DFT results

When a substitutional Ga impurity at the Sn site (GaSn) in tin(IV) oxide (SnO2) (space group P3_121) (11.1% Ga) is calculated with PBE, the lattice parameter a is 5.460 Å, the c-axis lattice parameter is 6.323 Å, the mean dopant–neighbour distance over the 4 closest atoms is 1.859 Å and the change in cell volume per atom is -2.480 %.

When a substitutional As impurity at the P site (AsP) in aluminum monophosphide (AlP) (space group Imm2) (under -1% of biaxial strain in the (110) plane, 1 in 16) is calculated with PBEsol, the lattice parameter a is 3.830 Å, the b-axis length is 3.918 Å, the c-axis lattice parameter is 5.416 Å, the mean dopant–neighbour distance over the 4 closest atoms is 2.425 Å and the change in cell volume per atom is 0.393 %.

We ran PBEsol on Hg substituting for Li in ferroelectric LiNbO3 (space group R3c) (1 in 8) and found that its lattice parameter a is 5.219 Å, its c-axis lattice parameter is 13.83 Å, its mean dopant–neighbour distance over the 6 closest atoms is 2.442 Å and its change in cell volume per atom is 3.345 %.

We ran PBEsol on a substitutional Bi impurity at the Mo site (BiMo) in MoMg2N2Cl (space group P-6m2) (1 in 4) and found that its lattice parameter a is 3.178 Å, its c-axis lattice parameter is 9.451 Å, its mean dopant–neighbour distance over the 6 closest atoms is 2.425 Å and its change in cell volume per atom is 5.510 %.